Simulation summary

Crystal & Case & Functional & Remark & Total in-plane IR intensity per cell (both components added) [km/mol] \\
\hline
(101) surface of α-cristobalite SiO$_{2}$ with 4.9 Q³ silanols/nm² & band of the C-C stretch of CH3 bonded to C (the lower in wavenumber of 2 such; 2 modes per cell) at the reacting site after the step O-SiMe3* + [AlMe2(OiPr)]2 → O-Al2Me3(OiPr)2* + SiMe4 (earlier: SiMe3(NMe2) binds at O-H and loses NMe2 as HNMe2), 1.6 nm² per periodic cell & DFT-PBEsol & not checked against measurements; the product may have lower forms; rough, from few k-points & 150 \\